Computed values

Calculations on KSb5S8 (Pc, monoclinic) with HSE06 yield a theoretical minimum direct band gap of 2.22 eV, a theoretical band gap with SOC of 2.12 eV and a theoretical minimum vertical band gap in the presence of SOC of 2.13 eV. Experiment gives KSb5S8 (Pc) an optical gap of 1.82 eV (crystalline).
Calculations on Rb3Pm3ZrS8 (R-3m) with HSE06 (remark: 4f levels left out) yield a theoretical energy gap of 2.72 eV.